At the rev-vdW-DF2 level, AlH2(Me-amd) adsorbed on Al/Cu-terminated θ-CuAl2(101) (Me-amd: N,N'-dimethylacetamidinate) shows a C–C bond length in the adsorbate of 1.51 Å and a maximum Al-H bond length within the adsorbate of 1.69 Å.